First-principles data

With HSE12s, we obtain for Ti4Si2CN (P-3m1) an elastic stiffness coefficient c33 of 404.4 GPa, an elastic stiffness coefficient c44 of 168.0 GPa, a VRH Poisson's ratio of 0.211, a longitudinal sound velocity vl (polycrystalline) of 9.188 km s⁻¹, a S-wave velocity of the polycrystalline material of 5.558 km s⁻¹ and a Debye temperature (elastic) of 792.8 K.
With evGW0@PBEsol, we obtain for ordered Sn₁.₅SiGe₀.₅N₄ (#8) a calculated minimum vertical band gap of 2.137 eV.
Calculations on MgScTi4Ni6 (I4/mmm) (-0.8% uniaxial strain along [110]) with MACE-MPA-0 (machine-learned potential) yield a volume per atom of 14.3 Å^3/atom.
Calculations on NpCuPO (P4/nmm) with BLYP yield a near-Fermi-level density of states (DOS, window half-width ≈ 0.2 eV) of 1.315 states/eV per atom, a spin polarization P close to the Fermi level of 95.46 % and a largest single-site spin moment (m_max) of 3.216 μB.
With DFT-r2SCAN, we obtain for MoPd₄ (#87) (+1% isotropic strain within the (001) plane) a volume per atom of 15.0 Å^3/atom.
With HSE12, we obtain for CoAu7 (Fm-3m) (remark: not the ground state) a bulk modulus B of 144 GPa.
Calculations on ZrInAl₂ (#123) with HSEsol+SOC yield a bulk modulus B of 105 GPa.
With DFT-HSE06, we obtain for Cd₂LuPt (#63) (lattice parameters set to Cd₂LaPt values) a near-Fermi-level density of states (DOS, window half-width ≈ 0.2 eV) of 0.387 states/eV per atom.